{"formula": "TaWCo8Cu2", "sg": "P-4m2", "case": "1 + 1 superlattice", "xc": "DFT-r2SCAN", "remark": "doubtful: a missing or small moment may come from starting with too little spin, or none", "density [g/cm³]": 11.73, "mean distance to the nearest neighbour [Å]": 2.398, "lattice constant a [Å]": 4.586, "lattice constant c [Å]": 6.482, "mean distance from Ta to its 16 nearest neighbours [Å]": 2.730, "mean distance from W to its 16 nearest neighbours [Å]": 2.709}
{"formula": "Rb2Al2AsP", "sg": "P2/m", "case": "1 + 1 superlattice", "xc": "DFT-HSE06", "density [g/cm³]": 3.384, "mean distance to the nearest neighbour [Å]": 2.726, "lattice constant a [Å]": 8.578, "lattice constant b [Å]": 4.025, "lattice constant c [Å]": 9.965, "β of the conventional cell [°]": 109.3}